InGaO2 [R-3m], (11-20) surface, 6.0 Å film; LDA (remark: doubtful: it includes the strain energy of another functional's geometry); surface energy 1.34 J/m²
NaP [P212121], (001) surface, 5.0 Å film; LDA (remark: doubtful: it includes the strain energy of another functional's geometry); surface energy 0.37 J/m²
CuBiSeTe [R-3m]; r²SCAN+D3(BJ); electron effective mass 0.12 electron masses
Sr2Mg2Zn3CuSi4 [Cm]; HSE06; density of states within about 0.4 eV of the Fermi level 0.231 states/eV per atom; energy of mixing from SrMgZn2Si2 and SrMgCu2Si2 in the P-3m1 structure 0.484 meV/atom
orthorhombic Hf4NiPtSi6 [Fmm2]; PET-OMat-S (machine-learned potential); bulk modulus 157 GPa
Ca3TaO6 [R-3], neutral Ca-on-Ta antisite (site 2 of 2), 40-atom cell; BEEF-vdW; density of states within about 0.4 eV of the Fermi level 1.056 states/eV per atom
Al3BN2P2 [P-4m2], neutral N vacancy, 64-atom cell; TM; computed gap between filled and empty levels 0.035 eV
tetragonal ScPd5Sb [P4/mmm], neutral Sc_{Pd} center (10-fold site), 28-atom supercell; AM05; density of states within about 0.4 eV of the Fermi level 0.310 states/eV per atom
Zr4PtSi [P4/mcc], (101) surface, 4.2 Å film; PBEsol; density of states within about 0.2 eV of the Fermi level 1.236 states/eV per atom
Y2Sc4InN7 [R-3m], Lu substituting for Sc (site 2 of 2), 1 in 12; r2SCAN; lattice constant a 3.299 Å; lattice constant c 56.01 Å; mean distance from the doped site to its 6 nearest neighbours 2.337 Å; change in volume per atom 0.756 %
tetragonal Zr2BiO2 (101) [I4/mmm], 7.1 Å thick film; PBEsol; density of states within about 0.2 eV of the Fermi level 0.180 states/eV per atom
monoclinic Ti7Nb3 (100) [C2/m], 13.0 Å thick film; PET-OMat-S (machine-learned potential); surface energy 1.84 J/m²